Computed values

ωB97M-V//ωB97X-D3(BJ) run on gas-phase ion-pair formation e⁻ + MoCp2F2 → MoCp2F⁺ + F⁻ + e⁻ (remark: not checked against measurements) finished: thermochemical threshold Eth(0 K) = 6.65 eV
ωB97M-V//ωB97X-D3(BJ) run on gas-phase reaction of Rh(NO) with a free electron to produce Rh and the NO⁻ anion (remark: not checked against measurements; unsure, as CCSD(T) disagrees; a ground state's spin is unsure; an atom's spin-orbit lowering may be too small) finished: thermochemical threshold Eth(0 K) = 2.14 eV
B2GP-PLYP-D3(BJ)//ωB97X-D3(BJ) run on the gas-phase dissociative ionization e⁻ + ZrF4(C2H4) → ZrF4⁺ + C2H4 + 2 e⁻ (remark: not checked against measurements) finished: thermochemical threshold Eth(0 K) = 14.38 eV
CCSD(T)//ωB97X-D3(BJ) run on electron-attachment-induced cleavage of vapor-phase GeS2 into neutral GeS and the atomic sulfur anion (remark: not checked against measurements) finished: thermochemical threshold Eth(0 K) = 0.59 eV
B2GP-PLYP-D3(BJ)//ωB97X-D3(BJ) run on the gas-phase ion-pair formation e⁻ + tBu-amd → CH3CNC(CH3)3⁺ + NtBu⁻ + e⁻, parent molecule: the neutral radical of the N,N'-di-tert-butylacetamidinato ligand (remark: not checked against measurements) finished: thermochemical threshold Eth(0 K) = 7.93 eV
PBE0-D3(BJ)//ωB97X-D3(BJ) run on the gas-phase dissociative electron attachment e⁻ + Co(MeCp)H → CoH + MeCp⁻ (remark: not checked against measurements) finished: thermochemical threshold Eth(0 K) = 1.63 eV
B2GP-PLYP-D3(BJ)//ωB97X-D3(BJ) run on gas-phase dissociative ionization e⁻ + InMeF → InF⁺ + CH3 + 2 e⁻ (remark: not checked against measurements) finished: thermochemical threshold Eth(0 K) = 10.47 eV
r2SCAN-D4//ωB97X-D3(BJ) run on the gas-phase dissociative electron attachment e⁻ + TiH2Cl → TiHCl⁻ + H (remark: not checked against measurements; a ground state's spin is unsure) finished: thermochemical threshold Eth(0 K) = 1.46 eV
CCSD(T)//ωB97X-D3(BJ) run on the gas-phase dissociative ionization e⁻ + C2H5Br → C2H5⁺ + Br + 2 e⁻, parent molecule: bromoethane finished: thermochemical threshold Eth(0 K) = 11.03 eV
B2GP-PLYP-D3(BJ)//ωB97X-D3(BJ) run on gas-phase dissociative electron attachment e⁻ + GaMe2(O2CH) → GaMe(O2CH) + CH3⁻ (remark: not checked against measurements) finished: thermochemical threshold Eth(0 K) = 3.35 eV
B2GP-PLYP-D3(BJ)//ωB97X-D3(BJ) run on gas-phase dissociative electron attachment e⁻ + TeMe(SMe) → Te(SMe) + CH3⁻ (remark: not checked against measurements) finished: thermochemical threshold Eth(0 K) = 2.12 eV
PBE0-D3(BJ)//ωB97X-D3(BJ) run on the gas-phase dissociative electron attachment e⁻ + CF2=CH → CF2⁻ + CH, parent molecule: 2,2-difluorovinyl radical (remark: not checked against measurements) finished: thermochemical threshold Eth(0 K) = 4.98 eV